Calculated properties

Calculations on intermetallic La6ZnGa5 [Immm] with PET-MAD-S 1.6 (machine-learned potential) yield a ΔHf of -0.6 eV/atom. With r2SCAN+SOC, we obtain for CsCl-type RhZn a ΔHf of -0.4 eV/atom.